Computed values

With anisotropic Eliashberg theory in r²SCAN, we obtain for zirconium copper silicide (Zr2CuSi4) in Cmcm, #63 a r2SCAN superconducting critical temperature from the anisotropic Eliashberg equations of 0.0 K.